First-principles data

- Ti2VC2N (space group No. 107): PET-MAD-S 1.6 (machine-learned potential) (remark: without LO-TO splitting) highest Γ-point phonon frequency 655 cm-1
- Hf2Zr2C3N (space group No. 166), substitutional molybdenum on the hafnium site, 1 out of 8: DFT (r2SCAN) unit-cell edge length a 3.277 Å, unit-cell edge length c 32.12 Å, average distance from the dopant site to its 6 nearest neighbors 2.285 Å, per-atom volume change ΔV/V0 -0.897 %
- ScInO3 (space group No. 161): DFT (PBEsol) volume per atom 12.1 A^3/atom
- SnO (space group No. 31), 2D slab, layer count 1: r2SCAN+rVV10 VBM depth below vacuum 5.71 eV [experimental value: SnO (P4/nmm): ionisation energy = 4.65 eV (film, p-type, measured in air, photoelectron spectroscopy in air)]
- HfSnN2Cl2, 2D slab: BLYP CBM depth below vacuum 5.60 eV
- TiMoSe4 (space group No. 187), neutral selenium vacancy defect (next to 3 Ti), 24-atom host supercell, chemical potentials taken from the elemental phases: PBE+D3(BJ) ΔEf 1.76 eV
- Cs3Rb3Cl3I2Br (space group No. 35): DFT (PBEsol) total (electronic + ionic) dielectric constant 9.3
- rocksalt LiCl, (110) surface, 20.0 Å thin film: HSE06@PBE CBM depth below vacuum 1.35 eV
- 2H-WTe2 (space group P63/mmc), sheet, 1 layer: DFT (LDA) theoretical lowest direct band-gap energy E_dir 1.266 eV
- BiSbSTe2 (space group No. 160): PBE+D3 theoretical electronic band gap 0.15 eV
- ilmenite NaNbO3, (10-11) surface, 4.5 Å thin film: HSE06+D3(BJ) CBM depth below vacuum 2.15 eV
- BAlN2 (space group P-4m2), under -1% of biaxial strain in the (001) plane (on the ordered crystal's own axes): PBE0 theoretical largest gap near EF 5.225 eV, theoretical HOMO-LUMO gap 5.225 eV
- HfZr2N3 (space group No. 71), substitutional carbon on the nitrogen site (site 1 of 2), 6.67% C doping: DFT (r2SCAN) unit-cell edge length a 3.229 Å, lattice constant b 4.566 Å, unit-cell edge length c 9.724 Å, average distance from the dopant site to its 6 nearest neighbors 2.262 Å, per-atom volume change ΔV/V0 0.592 %
- TiIrO4 (space group No. 65), substitutional hydrogen on the oxygen site (next to 2 Ir and 1 Ti), 1 out of 16: DFT (r2SCAN) unit-cell edge length a 6.458 Å, lattice constant b 6.494 Å, unit-cell edge length c 3.020 Å, average distance from the dopant site to its 3 nearest neighbors 1.944 Å, per-atom volume change ΔV/V0 -0.409 %
- Ga6PNAs4 (space group Cm): DFT (PBE) volume per atom 21.0 A^3/atom
- ZrSi4GeN8 (space group No. 82): DFT (r2SCAN) theoretical largest gap near EF 2.923 eV, theoretical HOMO-LUMO gap 2.923 eV